DFT results

[ωB97X-D3(BJ)] protonolysis reaction Pt(CH3)Cl(CO)2(g) + HCl(g) → PtCl2(CO)2(g) + CH4(g): activation entropy at 298 K and 1 bar (from separated reactants, singlet path) = -143.5 J/(mol K), zero-point contribution to the activation enthalpy (from separated reactants, singlet path) = 0.2 kJ/mol